Calculated properties

Formula & Symmetry & System & Theory & Remark & Formation energy [eV/atom] & experimental value \\
\hline
Cu3VSTe3 & R3m & - & SCAN & - & -0.39 & - \\
BiSb3Te6 & Imm2 & - & AM05 & doubtful: it includes the strain energy of another functional's geometry & -0.02 & - \\
CoNi7 & Fm-3m & - & GGA-PBEsol & - & 0.01 & - \\
Ce4TeSe3F4 & I4mm & - & SevenNet-0 (machine-learned potential) & - & -2.69 & - \\
ordered Ta0.5Nb0.5N & P3m1 & - & GGA-PBEsol & - & -1.29 & - \\
SrMg2Zn2O5 & C2/m & - & GGA-PBEsol & - & -2.17 & - \\
TiHf3Se8 & P2/m & - & DFT-LDA & doubtful: it includes the strain energy of another functional's geometry & -1.30 & - \\
HoSb & Fm-3m & - & PET-OMat-S (machine-learned potential) & - & -1.10 & - \\
MgZn3Ga2P2N8 & P1 & - & HSE06 hybrid DFT & - & -0.60 & - \\
BaSrCu3O5 & Amm2 & - & GGA-PBEsol & - & -1.49 & - \\
Ru4Rh3Co5 & P3m1 & - & PET-OMat-S (machine-learned potential) & - & 0.09 & - \\
Sc3Hf2Ti3N8 & C2/m & - & GGA-PBEsol & - & -1.98 & - \\
ZrSeTe & P63mc & sheet, 1 layer & DFT-LDA & doubtful: it includes the strain energy of another functional's geometry & -1.08 & - \\
Hf6TiN7 & I4/mmm & - & HSE06 hybrid DFT & - & -1.75 & - \\
ordered Sr0.8Ca0.2O & I4/m & - & r2SCAN+D3(BJ) & - & -3.08 & - \\
Mg3Bi2 & R-3c & - & WC & doubtful: it includes the strain energy of another functional's geometry & -0.21 & Mg3Bi2 (P-3m1): formation enthalpy -36.5 kcal/mol \\
GeBiSbTe4 & Pm & sheet, 1 layer & rev-vdW-DF2 & - & -0.09 & - \\
ZrTiPdIn & P4mm & - & rev-vdW-DF2 & doubtful: it includes the strain energy of another functional's geometry & -0.40 & - \\
WTi2SiC4 & P3m1 & - & r2SCAN+rVV10+SOC & doubtful: it includes the strain energy of another functional's geometry & -0.06 & - \\
CaLa2Ag3Au3 & P-62m & - & HSE06 hybrid DFT & - & -0.53 & - \\
CuIn2Sb2 & P2_1/c & - & OFR2 & doubtful: it includes the strain energy of another functional's geometry & 0.01 & - \\
Ca3Zn2Ge4 & C2/m & - & SG4 & doubtful: it includes the strain energy of another functional's geometry & -0.52 & - \\
Sc4BiTe3 & I4/mmm & - & GGA-PBEsol & - & -1.07 & - \\
Te2As2Se & R-3m & ultrathin sheet, layer number N = 1 & rVV10 & - & 0.03 & - \\